formula & space group & case & experiment & theory & remark & surface formation energy [J/m2] \\
\hline
Cd2Sn3O8 & C2/m & (110) surface, 10.9 Å film & - & SCAN & doubtful: it includes the strain energy of another functional's geometry & 1.19 \\
trigonal Cd$_{2}$BaP$_{2}$ & No. 164 & (10$\bar{1}$1) facet, 10.3 Å thick layer & - & RPBE & doubtful: it includes the strain energy of another functional's geometry & 0.26 \\
orthorhombic ZrHfN & No. 31 & (100) facet, 6.5 Å thick layer & - & PET-OMAD-S (machine-learned potential) & - & 2.28 \\
monoclinic HgP$_{4}$ & No. 14 & (010) facet, 7.8 Å thick layer & - & r2SCAN+rVV10 & - & 0.88 \\
Pb2SSe & P4/nmm & (100) surface, 4.2 Å film & - & PET-OMat-S (machine-learned potential) & - & 0.17 \\
B1 magnesium sulfide & - & (001) facet, 7.8 Å thick layer & - & PBE & doubtful: it includes the strain energy of another functional's geometry & 0.39 \\
hcp Pt & P63/mmc & (11-20) surface, 6.9 Å film & Pt (Fm-3m): mean surface energy 2.28 J/m² (polycrystal) & RPBE & doubtful: it includes the strain energy of another functional's geometry & 1.73 \\
orthorhombic WGeSi & No. 63 & (001) facet, 7.0 Å thick layer & - & PET-MAD-S 1.6 (machine-learned potential) & - & 1.76 \\
trigonal SnPb$_{2}$Se$_{3}$ & No. 164 & (11$\bar{2}$0) facet, 6.4 Å thick layer & - & r2SCAN & - & 0.54 \\
CsCl-type cesium iodide & No. 221 & (110) facet, 15.9 Å thick layer & - & PBE & doubtful: it includes the strain energy of another functional's geometry & 0.09 \\
orthorhombic Ta$_{3}$CN$_{2}$ & No. 38 & (010) facet, 13.7 Å thick layer & - & PET-OMAD-S (machine-learned potential) & - & 3.18 \\
anatase-type zirconia & - & (110) facet, 4.2 Å thick layer & ZrO2 (monoclinic, P21/c): mean surface energy 2.9 J/m² (surface enthalpy, hydrated surface, averaged over facets, calorimetry on nanoparticles) & MACE-MPA-0 (machine-learned potential) & - & 1.56 \\
ferroelectric lithium niobate & No. 161 & (11$\bar{2}$0) facet, 10.3 Å thick layer & - & PET-OMat-S (machine-learned potential) & - & 0.91 \\
orthorhombic NiCoB & No. 46 & (010) facet, 7.4 Å thick layer & - & MACE-MPA-0 (machine-learned potential) & - & 3.09 \\
FeB-type zirconium monogermanide & - & (010) facet, 7.9 Å thick layer & - & LDA & doubtful: it includes the strain energy of another functional's geometry & 1.81 \\
monoclinic copper germanium sulfide & - & (010) facet, 5.6 Å thick layer & - & r2SCAN & - & 0.46 \\
tetragonal RhLaGe$_{3}$ & No. 107 & (100) facet, 6.7 Å thick layer & - & r2SCAN & doubtful: it includes the strain energy of another functional's geometry & 1.05 \\
tetragonal Hf$_{4}$ScN$_{5}$ & No. 87 & (001) facet, 9.0 Å thick layer & - & MACE-MPA-0 (machine-learned potential) & - & 1.43 \\
orthorhombic ordered Mg$_{0.25}$Cd$_{0.25}$Zn$_{0.5}$O & No. 38 & (010) facet, 11.8 Å thick layer & - & LDA & doubtful: it includes the strain energy of another functional's geometry & 2.65 \\
tetragonal CdSrGeTe$_{4}$ & No. 111 & (100) facet, 21.0 Å thick layer & - & PET-OMat-S+D3(BJ) (machine-learned potential) & - & 0.33 \\
LaAgO2 & R-3m & (11-20) surface, 3.8 Å film & - & SevenNet-l3i5 (machine-learned potential) & - & 0.52 \\
trigonal ordered Hg$_{0.5}$Zn$_{0.5}$Se & No. 156 & (11$\bar{2}$0) facet, 6.2 Å thick layer & - & r2SCAN & - & 0.23 \\
tetragonal In$_{2}$NiCo & No. 123 & (110) facet, 6.5 Å thick layer & - & LDA & - & 1.31 \\
CaNiZnP2 & I-4m2 & (100) surface, 3.9 Å film & - & r2SCAN & - & 0.75 \\
α-quartz germanium dioxide & No. 152 & (0001) facet, 7.5 Å thick layer & - & WC & - & 0.89 \\
orthorhombic ZnSiN2 & Pna21 & (010) surface, 9.5 Å film & - & RPBE & doubtful: it includes the strain energy of another functional's geometry & 1.82 \\
trigonal NiPdSi & No. 156 & (11$\bar{2}$0) facet, 5.9 Å thick layer & - & SevenNet-0 (machine-learned potential) & - & 1.35 \\
monoclinic ordered Mg$_{0.5}$Zn$_{0.5}$O & No. 8 & (010) facet, 4.9 Å thick layer & - & PET-OMat-S (machine-learned potential) & - & 1.16 \\
TaW2Si6 & C2/m & (100) surface, 7.9 Å film & - & PBEsol & - & 2.53 \\
cubic CdAuSb & No. 216 & (110) facet, 11.8 Å thick layer & - & LDA & - & 0.84 \\
AgTlSe & Pnma & (010) surface, 4.6 Å film & - & PBEsol & - & 0.29 \\
high-temperature clinoenstatite (magnesium metasilicate) & No. 15 & (001) facet, 7.4 Å thick layer & - & SevenNet-0 (machine-learned potential) & - & 1.41 \\